At the harmonic transition-state theory on r2SCAN+rVV10//rev-vdW-DF2 level, CH3CH2I* → CH2CH2I* + H* on Ru(0001) at a MeCp precoverage of 1.9 nm⁻² (surface cell area 1.59 nm²) (remark: the same calculation in rev-vdW-DF2 missed its lab check on clean surfaces' barriers; any barrier to entering the layer is left out; the saddle is mainly another motion than the bond's breaking; further bonds break past the saddle) shows a base-10 logarithm of the reaction probability per incident gas molecule at 300 °C, if not blocked by the layer of 0.0. According to harmonic transition-state theory on rev-vdW-DF2, the reaction chd* → cyclo[CH2CHCHCHCHCH]* + H* on Ir(111) precovered with 1.9 hfac per nm² (1.61 nm² cell, chd: 1,3-cyclohexadiene, hfac: hexafluoroacetylacetonate) (remark: this method missed its lab check on clean surfaces' barriers; any barrier to entering the layer is left out; may be too fast, as any rise to the separated fragments isn't counted) has a base-10 logarithm of the reaction probability per incident gas molecule at 300 °C, if not blocked by the layer of 0.0. According to harmonic transition-state theory on optB88-vdW//rev-vdW-DF2, the dissociation of adsorbed SiCl4 into adsorbed SiCl3 and Cl on Br-covered, Si-terminated tetragonal MoSi2(112) (6.5 Br nm⁻²) (surface cell area 1.24 nm²) (remark: the same calculation in rev-vdW-DF2 missed its lab check on clean surfaces' barriers; the layer has a lower arrangement that the search missed; the surface itself rearranges; the layer rearranges into a higher form than its reference, and a lower one may exist; may be too fast, as any rise to the separated fragments isn't counted) has a base-10 logarithm of the reaction probability per incident gas molecule at 300 °C, if not blocked by the layer of -15.7. At the harmonic transition-state theory on rev-vdW-DF2 level, the reaction SiH3N(CH3)2* → SiH2N(CH3)2* + H* on Si-terminated tetragonal WSi2(112) precovered with 6.4 Br per nm² (1.24 nm² cell) (remark: this method missed its lab check on clean surfaces' barriers; the layer has a lower arrangement that the search missed; the surface itself rearranges; the layer rearranges into a higher form than its reference, and a lower one may exist; DFT didn't follow the whole path; may be too fast, as any rise to the separated fragments isn't counted) shows a base-10 logarithm of the reaction probability per incident gas molecule at 300 °C, if not blocked by the layer of -12.0. At the harmonic transition-state theory on RPBE//rev-vdW-DF2 level, the bond-breaking step MoO2Br2* → MoOBr2* + O* on oxygen-precovered molybdenum (321), 10.8 O nm⁻² (surface cell area 1.11 nm²) (remark: the barrier may be too high, as the path starts above the reactants' lowest state; the saddle has no imaginary mode on a rigid slab; the surface itself rearranges; the layer rearranges into a higher form than its reference, and a lower one may exist; may be too fast, as any rise to the separated fragments isn't counted) shows a base-10 logarithm of the reaction probability per incident gas molecule at 300 °C, if not blocked by the layer of -5.6. According to harmonic transition-state theory on rev-vdW-DF2, the reaction Co(iPr-amd)2* → Co(CH3CH(CH3)NC(CH3)NC(CH3)CH3)(iPr-amd)* + H* on Co/Si-terminated CoSi(100) precovered with 2.6 CH3 per nm² (1.56 nm² cell, iPr-amd: N,N'-diisopropylacetamidinate) (remark: this method missed its lab check on clean surfaces' barriers; the barrier may be far too high, as the path may not begin at the reactant's lowest pose; may be too fast, as any rise to the separated fragments isn't counted) has a base-10 logarithm of the reaction probability per incident gas molecule at 300 °C, if not blocked by the layer of 0.0. According to harmonic transition-state theory on r2SCAN+rVV10//rev-vdW-DF2, Al(CH3)2Cl* → Al(CH3)Cl* + CH3* on the (111) face of Al3Sc, Al/Sc-terminated, with 4.3 N(CH3)2 nm⁻² preadsorbed (surface cell area 1.16 nm²) (remark: the same calculation in rev-vdW-DF2 missed its lab check on clean surfaces' barriers; the saddle has no imaginary mode on a rigid slab; the layer rearranges into a higher form than its reference, and a lower one may exist; may be too fast, as any rise to the separated fragments isn't counted) has a base-10 logarithm of the reaction probability per incident gas molecule at 300 °C, if not blocked by the layer of -14.0. At the harmonic transition-state theory on rev-vdW-DF2 level, the elementary step SiHCl3* → SiCl3* + H* over Ni/Si-terminated NiSi(111) with 7.8 Ni adatoms per nm² (surface cell area 1.16 nm²) (remark: this method missed its lab check on clean surfaces' barriers; no saddle, as the path falls straight to the products; may be too fast, as any rise to the separated fragments isn't counted) shows a log₁₀ of the surface reaction probability per collision from the gas phase at 300 °C of 0.0. According to harmonic transition-state theory on rev-vdW-DF2, Rh(CH2CHCH2)3* → Rh(CH2CHCH2)2* + CH2CHCH2* on Rh(111) with 1.9 CH2CHCH2/nm² preadsorbed (surface cell area 1.57 nm²) (remark: this method missed its lab check on clean surfaces' barriers; the barrier may be far too high, as the path may not begin at the reactant's lowest pose; any barrier to entering the layer is left out; DFT didn't follow the whole path; may be too fast, as any rise to the separated fragments isn't counted) has a base-10 logarithm of the reaction probability per incident gas molecule at 300 °C, if not blocked by the layer of 0.0. According to harmonic transition-state theory on rev-vdW-DF2, the reaction Ni(tmeda)Cl2* → Ni(tmeda)Cl* + Cl* on Al/Ni-terminated NiAl(110) precovered with 3.0 CH3CH(CH2)CH3 per nm² (1.64 nm² cell, tmeda: tetramethylethylenediamine) (remark: this method missed its lab check on clean surfaces' barriers; the barrier may be far too high, as the path may not begin at the reactant's lowest pose; any barrier to entering the layer is left out; may be too fast, as any rise to the separated fragments isn't counted) has a base-10 logarithm of the reaction probability per incident gas molecule at 300 °C, if not blocked by the layer of 0.0. According to harmonic transition-state theory on RPBE//rev-vdW-DF2, the reaction Si2H6* → SiH3SiH2* + H* on Ru/Si-terminated CsCl-type RuSi(110) with 3.1 PF3 per nm² preadsorbed (surface cell area 0.97 nm²) has a base-10 logarithm of the reaction probability per incident gas molecule at 300 °C, if not blocked by the layer of -6.0. According to harmonic transition-state theory on r2SCAN+rVV10//rev-vdW-DF2, cleavage of TaI5* into TaI4* + I* on an Al3Ta(110) slab terminated by Al and pre-covered by 7.2 CH3 per nm² (surface cell area 1.4 nm²) (remark: the same calculation in rev-vdW-DF2 missed its lab check on clean surfaces' barriers; the layer has a lower arrangement that the search missed; the layer rearranges into a higher form than its reference, and a lower one may exist; any barrier to entering the layer is left out; only an estimate, as no saddle converged; may be too fast, as any rise to the separated fragments isn't counted) has a base-10 logarithm of the reaction probability per incident gas molecule at 300 °C, if not blocked by the layer of -0.5. At the harmonic transition-state theory on rev-vdW-DF2 level, the dissociation of adsorbed Si2H6 into adsorbed SiH3SiH2 and adsorbed H on the Si-terminated (011) surface of IrSi (b < a < c setting) precovered with 5.1 F per nm² (surface cell area 1.57 nm²) (remark: this method missed its lab check on clean surfaces' barriers; any barrier to entering the layer is left out) shows a base-10 logarithm of the reaction probability per incident gas molecule at 300 °C, if not blocked by the layer of 0.0. According to harmonic transition-state theory on optB88-vdW//rev-vdW-DF2, Ta(CH3)3Cl2(ads) → Ta(CH3)2Cl2(ads) + CH3(ads) on TaSi2(10-12) (Si termination, Ta precoverage 17.7 nm⁻²) (surface cell area 1.53 nm²) (remark: the same calculation in rev-vdW-DF2 missed its lab check on clean surfaces' barriers; the layer has a lower arrangement that the search missed; the surface itself rearranges; the saddle is mainly another motion than the bond's breaking; may be too fast, as any rise to the separated fragments isn't counted) has a log₁₀ of the surface reaction probability per collision from the gas phase at 300 °C of 0.0. According to harmonic transition-state theory on RPBE//rev-vdW-DF2, the reaction TiBr4* → TiBr3* + Br* on Al-terminated γ-TiAl(110) precovered with 3.7 CH3CH(CH2)CH3 per nm² (surface cell area 1.37 nm²) (remark: the surface itself rearranges; the layer rearranges into a higher form than its reference, and a lower one may exist; may include a further rebuilding of the surface; getting through the layer probably has a higher barrier; no saddle, as the path falls straight to the products; may be too fast, as any rise to the separated fragments isn't counted) has a base-10 logarithm of the reaction probability per incident gas molecule at 300 °C, if not blocked by the layer of -24.5. At the harmonic transition-state theory on rev-vdW-DF2 level, the reaction MoO2Cl2* → MoO2Cl* + Cl* on Si-terminated Mo3Si(110) precovered with 8.9 Si per nm² (1.35 nm² cell) (remark: this method missed its lab check on clean surfaces' barriers; no saddle, as the path falls straight to the products; may be too fast, as any rise to the separated fragments isn't counted) shows a log₁₀ of the surface reaction probability per collision from the gas phase at 300 °C of 0.0.